Computed values

[HISS] alpha-Al2O3 (space group R-3c), interstitial Ni, net spin 1 μB at charge -1 and 0 μB at charge -2 (remark: one charge is never the lowest (negative U); such values missed their lab check): vertical photoionization energy (electron release from charge -2) = 3.83 eV, vertical emission energy if radiative (hole capture at charge -2) = 5.62 eV
[DD-r2SCAN] HfO2 (hafnium(IV) oxide) (space group Pca21), oxygen self-interstitial, total magnetic moment 0 μB for q = 0 and 1 μB for q = -1 (remark: a lower electronic state was found; one charge is never the lowest (negative U); such values missed their lab check): vertical photoionization energy (electron release from charge -1) = 6.66 eV, vertical emission energy if radiative (hole capture at charge -1) = 0.21 eV
[HISS] bixbyite diindium trioxide, oxygen-site arsenic, total magnetization (μB): 0 for q = +5, 1 for q = +4, metastable minimum for q = +5 (remark: it has rearranged away from the named sites; one charge is never the lowest (negative U); an unsure charge correction; such values missed their lab check): vertical photoionization energy (electron release from charge +4) = 3.28 eV
[HISS] ordered Hf0.5Zr0.5O2 (space group Pc), oxygen self-interstitial, total magnetization (μB): 0 for q = +2, 1 for q = +1, metastable minimum for q = +1 (remark: a lower electronic state was found; one charge is never the lowest (negative U); the host also self-traps holes; such values missed their lab check): vertical photoionization energy (hole release from charge +2) = 6.19 eV